According to r²SCAN+rVV10, a slab of hexagonal wurtzite AlN(0001) in contact on both sides with the (0001) surface of short-circuited ruthenium electrodes (8 cation planes thick, hcp Ru strained to fit the film, abrupt single-domain model, with 1/3 N added for each outermost cation at its top interface, polarized away from the top interface, planes counted from the interface that the polarization points away from) (remark: not checked against measurements) has a N(EF) in cation plane 7 of 0.0036 per eV per cation and a N(EF) in cation plane 8 of 0.013 per eV per cation. According to HSE06-D3//r²SCAN+rVV10, SiHCl3 adsorbate on the clean (110) face of rutile-structured TiO2 (coverage 0.87 per nm², reacted: split into SiHCl2 (on O and Ti) and Cl (on Ti), 1 Si-Cl bond opened) (remark: not checked against measurements; depends on the slab's thickness; other products may be lower) has a reactive adsorption energy from the gas (negative if exothermic) of -2.29 eV. At the r²SCAN-D4//ωB97X-D3(BJ) level, the gas-phase dissociative ionization e⁻ + TeMePh → TePh + CH3⁺ + 2 e⁻ (remark: not checked against measurements) shows a 0 K thermochemical limit for the reaction of 12.13 eV. At the r2SCAN meta-GGA level, an O atom (of a hydroxyl; neighbours In at 2.11 Å (which has 6 O), In at 2.25 Å (5 O), In at 2.26 Å (6 O); H at 0.982 Å; 0.98 Å from the defect) at interstitial H (charge -1; as a hydroxyl; nearest metals Zn at 2.2 Å, In at 2.3 Å, In at 2.6 Å, In at 2.8 Å and In at 3.4 Å) in amorphous InZnO_x (In/Zn = 5/1) (remark: not checked against measurements; a learned potential made the glass; it may ionize in a larger cell; metals trap two of the electrons, and in HSE06 such forms are almost never as stable as charge +1; without the cell's charged background, about 0.2 eV higher per unit of positive charge; with the core hole its sign may differ) shows an initial-state O 1s core-level binding energy shift relative to the O average in the defect-free film of 0.65 eV and an initial-state oxygen 1s core-electron binding energy minus that of the same atom without the defect of 0.40 eV. According to G0W0@ωB97X-D3(BJ)//ωB97X-D3(BJ), gaseous Se2 (name: diselenium) (remark: not checked against measurements) has a binding energy of occupied level 7 counted down from the HOMO, degenerate levels counted once of 20.0 eV, a binding energy of occupied level 8 counted down from the HOMO, degenerate levels counted once of 23.4 eV and a binding energy of occupied level 9 counted down from the HOMO, degenerate levels counted once of 24.2 eV. According to transition-state theory on ωB97M-V//r²SCAN+rVV10, the reaction NH3(g) + C2H5* → NH2* + C2H6(g) (exchange with a surface group; the molecule's H atom bonds to the surface group's C atom, and the rest of the molecule stays on the surface) at a surface Ga atom on otherwise clean (10-10)-oriented GaN surface (neighbouring N capped by H, 1.32 nm² simulation cell) (remark: not checked against measurements) has a base-10 logarithm of the per-site rate (s⁻¹, per free site) of barrier crossing from the gas at 1 Torr and 700 °C of 1.5, a base-10 logarithm of the per-site rate (s⁻¹, per free site) of barrier crossing from the gas at 1 Torr and 900 °C of 1.7, a base-10 logarithm of the per-site rate (s⁻¹, per free site) of barrier crossing from the gas at 1 Torr and 1100 °C of 1.8, a lg(k/s⁻¹), adsorbed state → TS, at 700 °C of 4.5, a lg(k/s⁻¹), adsorbed state → TS, at 900 °C of 6.1 and a lg(k/s⁻¹), adsorbed state → TS, at 1100 °C of 7.1. According to r2SCAN meta-GGA, Cr(i) diffusion in hexagonal hafnium (space group P63/mmc, hexagonal) has a local magnetic moment on Cr in the transition state of 0 μB, a relaxation volume at the saddle point of 15.3 Å³ and a shortest Cr–Hf separation in the transition-state geometry of 2.38 Å. According to r²SCAN on r²SCAN+rVV10 geometries, a C atom (in C2H6In; bonded to 3 H and In; one of 2 alike) of the adsorbed product of the step InMe3 → InMe2* + Me* on bare Ge(100), with buckled dimers (p(2×2)) (coverage 0.78 per nm²) (remark: the product may have lower forms) has a net Bader charge of the carbon atom in the ground state of -0.29 e, a final-state partial charge on C from Bader analysis, including the charge of the core hole of -1.20 e and an adsorbate's uptake of Bader electrons in response to core ionisation (overstates the charge transfer) of 0.30. According to r2SCAN meta-GGA, an O atom (bonded to 3 In and 1 Ga at 2.04 to 2.29 Å) in a-InGaZnO (In:Ga:Zn = 2:1:2) (defect-free, melt-quenched sample 7) (remark: such values missed their lab check; a learned potential made the glass) has a ¹⁷O quadrupole coupling C_Q (eQV_zz/h) of -2.86 MHz and an asymmetry parameter of the nuclear quadrupole interaction of 0.27. According to ωB97M-V/SMD//B3LYP-D4, the aqueous-phase TS1 for cleavage of the Hf-O bond of the HfO2 cluster model HfF3-OHf(OH)3 by H2O2, with the O-O bond of H2O2 conserved (3 further explicit waters, etchant at 1 mol/L, a path on which the metal first binds the new group; at this point: Hf-O forms) has a Wiberg bond index of the Hf–O bond to the leaving group of 0.49, an IAO charge on the central Hf atom of 1.96 e, a leaving O atom charge (IAO) of -0.82 e and a Wiberg bond order of the Hf–O bond being formed of 0.03. According to DFT (PBEsol), random substitution of rhodium by rhenium in cubic rhodium (space group Fm-3m, cubic) (12.0 for every 100 atomic sites of the perfect crystal) has an electronic density of states at the Fermi energy, N(EF) of 1.1 states/(eV atom). At the DD-r²SCAN level, a complex of Ba replacing Hf and an interstitial H atom in monoclinic hafnium oxide (space group P21/c, monoclinic) (M_tot = 0 μ_B at q = +1, M_tot = 1 μ_B at q = 0) (remark: one charge is never the lowest (negative U)) shows a (1+/0) level relative to the valence band maximum of 1.79 eV and a (1+/0) level's depth below the conduction band minimum of 4.79 eV. At the DD-r²SCAN level, Al on Si's site next to interstitial F in 4H-SiC (space group P63mc) (on the hexagonal site of Si, net spin 0 μB at charge 0 and 1 μB at charge -1, in a metastable form at charge 0) (remark: a lower electronic state was found; one charge is never the lowest (negative U); one vibration describes it poorly; from an extrapolated curve; such values missed their lab check) shows a Huang–Rhys factor in charge state -1, starting from the geometry of charge state 0 of 87. At the RPBE level, S diffusion along the Σ7 (21-30)[0001] symmetric tilt grain boundary in hcp Ru (remark: the same calculation in r2SCAN missed its lab check; may depend on the cell's width) shows a migration activation energy Em of interstitial(cy) S parallel to [4-510] of 2.98 eV. According to r²SCAN+rVV10, the removal of one surface atom as ZrCl4(g) on hydroxylated monoclinic ZrO2(001), with 7.5 bridging OH per nm², after adsorbing 5.6 HCl per nm² (1.07 nm² cell) (remark: not checked against measurements; a rebuilt layer, which a real surface needn't reach; an upper bound) has a ΔE_removal at the most favorable site found, with any ligands drawn from the surface of 5.41 eV. According to harmonic transition-state theory on RPBE//rev-vdW-DF2, the reaction Ni(tmeda)(CH3)Cl* → Ni(tmeda)Cl* + CH3* on Ni(111) (tmeda: tetramethylethylenediamine) (remark: the barrier may be far too high, as the path may not begin at the reactant's lowest pose; the saddle is mainly another motion than the bond's breaking; further bonds break past the saddle) has a log10(kf/s⁻¹) at 200 °C of 5.1, a log10(kf/s⁻¹) at 300 °C of 6.4, a log10(kf/s⁻¹) at 400 °C of 7.3 and a log10 kb (s⁻¹ per site, unit coverages) at 300 °C of -2.5. According to r²SCAN ΔSCF on HSE06 geometries, a Ga atom (bonded to 4 N at 1.85 to 1.98 Å; 3.1 Å from the defect's centre; 4.2 Å into the GaN from the interface at the N face (000-1) of GaN) at a Ga vacancy (charge -2; spin moment 1 μB; 4.2 Å into the GaN from the interface at the N face (000-1) of GaN) in a stack of Al2O3 on (0001)-oriented GaN (remark: atoms' shifts narrowly missed their lab check; one small model of the interface; the glass has partly ordered; the mean of any spin-split line) has a Ga 2p core-level shift (CLS) from the mean binding energy inside the GaN in the absence of the defect of -1.08 eV. At the r²SCAN+rVV10//rev-vdW-DF2 level, the reaction 1/2 [Cu(iPr-amd)]2(g) + 1/2 AlCl3(g) → Cu(s) + 1/2 AlCl(g) + CH3CH(CH3)NC(CH3)NC(CH3)CH3(g) + HCl(g) (iPr-amd: N,N'-diisopropylacetamidinate) (remark: this method missed its lab check, putting depositions too far uphill) shows an electronic energy of reaction of 2.46 eV, a Gibbs free energy of reaction at 200 °C and 1 bar partial pressure of each gas of 1.05 eV, a Gibbs free energy of reaction at 300 °C and 1 bar partial pressure of each gas of 0.79 eV and a Gibbs free energy of reaction at 400 °C and 1 bar partial pressure of each gas of 0.53 eV. At the HSE06 hybrid DFT level, In on Ga's site next to a vacancy of O in beta-Ga2O3 (space group C2/m) (in its lowest form at each charge) (remark: not checked against measurements) shows a ΔEf (q = 0) at a hydrostatic volume change ΔV/V0 = -1.5% of 56 meV, a ΔEf (q = 0) at a hydrostatic volume change ΔV/V0 = +1.5% of -64 meV, a formation enthalpy change of the defect in charge state 0 with -2% equibiaxial strain in the (001) plane of 3 meV, a formation enthalpy change of the defect in charge state 0 with +2% equibiaxial strain in the (001) plane of -38 meV, a ΔEf (q = 0) at -1% strain under uniaxial stress along [100] of 42 meV and a ΔEf (q = 0) at +1% strain under uniaxial stress along [100] of -48 meV. According to HISS, a Sb antisite on the Ga site in gallium antimonide (M_tot = 1 μ_B at q = +1, M_tot = 0 μ_B at q = 0) (remark: such barriers missed their lab check, and real ones can be far lower) has a classical barrier for electron capture at charge state +1 (configuration-coordinate diagram) of 0.16 eV, a Marcus electron-capture barrier, q = +1 of 0.11 eV, a ΔEb for hole capture, q = 0 (classical, from potential energy curves along the configuration coordinate) of 2.12 eV and a Marcus barrier height for hole trapping at the defect with charge 0 of 2.17 eV. According to LC-ωPBE-D3(BJ)/SMD//B3LYP-D4 with no outer waters, the aqueous conversion of [Al(C2H4NO2)(H2O)4]²⁺ (octahedral, singlet, ligand bound by 1 amine N and 1 carboxyl O) to [Al(C2H5NO2)(OH)(H2O)3]²⁺ (trigonal bipyramidal, singlet, ligand bound by 1 carboxyl O, protonated at amine N) (balanced by liquid water; ligand, in any protonation state: glycinate) (remark: not checked against measurements) has a change in standard Gibbs free energy at 25 °C of 25.1 kJ/mol. According to LAK on r²SCAN geometries, a Ga atom (bonded to 5 O; 2.69 Å from the defect) at an O vacancy with one H 3.6 Å away (charge -1; as H on metal; the missing O was bonded to 3 In and 1 Ga; the metals nearest to the vacant site are Ga at 1.3 Å, In at 1.7 Å, In at 2.6 Å, In at 2.6 Å and In at 3.7 Å) in amorphous In-Ga oxide (In:Ga = 3:1) (remark: such values missed their lab check; a learned potential made the glass; metals trap two of the electrons, and in HSE06 such forms are almost never as stable as charge +1; the sign means little, as η is near 1) has a gallium-71 quadrupolar coupling C_Q of 15.7 MHz. According to B2GP-PLYP-D3(BJ)//ωB97X-D3(BJ), the gas-phase dissociative ionization e⁻ + IrCp(CO)(thf) → IrCp(thf)⁺ + CO + 2 e⁻ (thf: tetrahydrofuran) (remark: not checked against measurements) has a 0 K thermochemical limit for the reaction of 8.33 eV. According to LAK on r²SCAN geometries, Ga-substituted ZnSe (F-43m, 3.12% Ga occupancy on the Zn site, 6.9×10²⁰ cm⁻³) (periodically doped with neutral impurities, r2SCAN cell parameters from before doping, excluding SOC) (remark: not checked against measurements; its carriers are neither clearly free nor bound; the conduction band edge is ill-defined) has a shift ΔE of the lowest CBM-derived majority-spin level upon doping of -0.437 eV, a spectral weight of the lowest CBM-derived majority-spin level of 51 %, a doping-induced shift of the second-lowest majority-spin CBM sublevel of 0.284 eV and a share of spectral weight in the second-lowest sublevel of the split CBM, majority spin of 47 %.